Calculated properties

## unsupported 2-cation-layer (111) slab cleaved from ferroelectric o-HfO2 (Pca21), polar axis c, with 4 × (O replaced by 2 F) on each face per 45 Å² cell, faces named by its polarization as cut
HSE06 on r2SCAN+rVV10 geometries results
remark: not checked against measurements
bulk energy of the parent phase with respect to monoclinic P21/c bulk: 72.4 meV per cation

## T-phase (P42/nmc) Hf0.5Zr0.5O2 (101) film with 5 layers of metal ions and vacuum on both sides, indexed on a 3.6 × 3.6 × 5.2 Å cell, Hf and Zr in alternate planes, with 2 H2O taken up on each face per 45 Å² cell
r2SCAN on r2SCAN+rVV10 geometries results
remark: not checked against measurements
bulk energy of the parent phase with respect to monoclinic P21/c bulk: 114.1 meV per cation